Computed values

formula; method; remark; 0 K thermochemical limit for the reaction [eV]
Pd(CO)⁻ formation from gaseous Pd(CO)2 by electron-induced dipolar dissociation with loss of CO⁺; r²SCAN-D4//ωB97X-D3(BJ); not checked against measurements; 14.81
gas-phase DEA pathway of RhCl(PF3)2 with RhCl(PF3)⁻ as the ionic fragment and PF3 as the neutral fragment; PBE0-D3(BJ)//ωB97X-D3(BJ); not checked against measurements; -0.93